Q: What does r2SCAN meta-GGA give for wurtzite ZnS with Ca on 41.7% of the cation sites (stress-free, one quasi-random Zn28Ca20S48 cell) (remark: not checked against measurements)?
A: The static permittivity perpendicular to c (at fixed strain) is 9.23, the static permittivity along c (at fixed strain) is 11.50, the optical permittivity perpendicular to c is 4.62 and the optical permittivity along c is 4.76.

Q: What does DFT (PBEsol) give for Y-doped wurtzite ZnO with Y on 4.17% of cation sites and charge-compensating vacancies on 2.08% of cation sites (σ = 0, single SQS configuration, Zn45Y2O48) (remark: not checked against measurements)?
A: The static permittivity perpendicular to c (at fixed strain) is 10.40 and the static permittivity along c (at fixed strain) is 11.43.